When ScTi$_2$N (space group Cmmm, orthorhombic) is calculated with r2SCAN, the plasma energy is 3.66 eV, the Fermi velocity v$_F$ (rms) is 2.90 ×10⁵ m/s, the ρ$_0$ × λ is 11.8 ×10⁻¹⁶ Ω m², the ω$_p$,min is 3.08 eV, the maximum plasma energy ħω_p is 4.02 eV and the ρ$_{0λ}$ along the best axis is 10.1 ×10⁻¹⁶ Ω m². We ran r2SCAN on NaScP2S6 (space group Fdd2) and found that its average Bader volume per Na atom is 10.2 Å3, its average Bader volume per Sc atom is 10.2 Å3, its average Bader volume per P atom is 10.9 Å3 and its average Bader volume per S atom is 34.1 Å3. When NiPt$_5$Cu$_6$ (space group Immm, orthorhombic) is calculated with r2SCAN, the average net Bader charge per Ni atom is 0.27 e, the average net Bader charge per Pt atom is -0.48 e and the average net Bader charge per Cu atom is 0.35 e. When WO$_3$ (space group P2$_1$/c, monoclinic) is calculated with r2SCAN, the 44 component of the elastic stiffness tensor in Voigt notation is 71.7 GPa, the 55 component of the elastic stiffness tensor in Voigt notation is 65.5 GPa, the 66 component of the elastic stiffness tensor in Voigt notation is 56.6 GPa, the 15 component of the elastic stiffness tensor in Voigt notation is 2.7 GPa, the 25 component of the elastic stiffness tensor in Voigt notation is 5.2 GPa and the 35 component of the elastic stiffness tensor in Voigt notation is -7.4 GPa. We ran r2SCAN+rVV10 on C$_4$H$_3$Cl$_4$O$_4$Rb (space group P$\bar{1}$, triclinic) and found that its electron effective mass along a direction 10° from [110] is 5.6 m0, its electron m* at 16° relative to the a–b plane normal is 10 m0 and its electron effective mass along a direction 16° from [1$\bar{1}$0] is 24 m0. We ran r2SCAN on YMgAu$_4$Al$_2$ (space group R$\bar{3}$m, rhombohedral) and found that its PDOS(E$_F$) of yttrium 4d orbitals per eV per atom of Y is 0.81, its PDOS(E$_F$) of gold 5d orbitals per eV per atom of Au is 0.080 and its PDOS(E$_F$) of aluminum 3p orbitals per eV per atom of Al is 0.47. We ran r2SCAN on NiRh$_2$Se$_4$ (space group C2/m, monoclinic) and found that its bulk modulus is 79 GPa. When Ra$_4$Fe$_2$S$_4$I$_5$ (space group I4/m, tetragonal) is calculated with r2SCAN+rVV10, the cohesive energy per atom is 4.16 eV per atom, the density is 5.73 g/cc and the ΔE$_f$ with SOC is -1.739 eV per atom. When Ni$_{12}$ZnSn$_3$ (space group P4/mmm, tetragonal) is calculated with r2SCAN, the plasma energy is 2.66 eV, the Fermi velocity v$_F$ (rms) is 2.21 ×10⁵ m/s, the ρ$_0$ × λ is 19.2 ×10⁻¹⁶ Ω m², the ω$_p$,min is 2.30 eV, the maximum plasma energy ħω_p is 2.82 eV and the ρ$_{0λ}$ along the best axis is 17.1 ×10⁻¹⁶ Ω m². We ran r2SCAN on SrRh$_3$C (space group Pm$\bar{3}$m, cubic) and found that its average Bader volume per Sr atom is 14.6 Å3, its average Bader volume per Rh atom is 17.2 Å3 and its average Bader volume per C atom is 8.3 Å3. We ran r2SCAN on Ca$_6$PuO$_8$ (space group Fm$\bar{3}$m, cubic) and found that its magnetic moment per atom is 0.3 Bohr magnetons per atom. We ran r2SCAN with spin–orbit coupling on FeCoB$_2$ (space group Pmn2$_1$, orthorhombic) and found that its spin part of the magnetisation is 0.49 T.